First-principles data

Calculations on trigonal GaGeSb [P-3m1] with GGA-PBEsol yield a formation energy from the elements of -0.01 eV per atom.
Calculations on orthorhombic HgPb2Sn2Te5 [Imm2] with TM yield a formation energy from the elements of -0.27 eV per atom.
With AM05, we obtain for K2Li2ZrSe4 [C222] (remark: doubtful: it includes the strain energy of another functional's geometry) a formation energy from the elements of -1.26 eV per atom.
With PET-OMAD-S (machine-learned potential), we obtain for ScInN2 [P2/m] a formation energy from the elements of -0.93 eV per atom.
Calculations on Hf3Pd3CuAu2In3 [Imm2] with PET-OMAD-S (machine-learned potential) yield a formation energy from the elements of -0.53 eV per atom.
Calculations on orthorhombic Ti3Nb3Pt2 [Pmm2] with r2SCAN meta-GGA yield a formation energy from the elements of -0.62 eV per atom.
With r2SCAN meta-GGA, we obtain for tetragonal MgSc2Zr [P4mm] a formation energy from the elements of 0.01 eV per atom.
Calculations on orthorhombic BaSrCoPdN [Imma] with HSE06 hybrid DFT yield a formation energy from the elements of -0.34 eV per atom.
With PBEsol+SOC, we obtain for tetragonal HfPdIn2 [P4/mmm] a formation energy from the elements of -0.40 eV per atom.
Calculations on monoclinic PdNb2S4Te2 [C2/m] with HSE06+D3(BJ) yield a formation energy from the elements of -0.89 eV per atom.
Calculations on Ba2Zn2SiIn [P-6m2] with mBEEF yield a formation energy from the elements of -0.38 eV per atom.
Calculations on orthorhombic AuCuZn2 [Pmmn] with PET-OMat-S (machine-learned potential) yield a formation energy from the elements of -0.17 eV per atom.
Calculations on hexagonal NbRu3 [P63/mmc] with SevenNet-0 (machine-learned potential) yield a formation energy from the elements of -0.15 eV per atom.
With GGA-PBEsol, we obtain for KAgBr2 [P4/nmm] a formation energy from the elements of -1.08 eV per atom.
With HSE06 hybrid DFT, we obtain for monoclinic InAl6Sb3As4 [C2/m] a formation energy from the elements of -0.13 eV per atom.
With OFR2, we obtain for monoclinic FeC2N2S2 [C2/m] (remark: not the ground state; doubtful: it includes the strain energy of another functional's geometry) a formation energy from the elements of 0.14 eV per atom.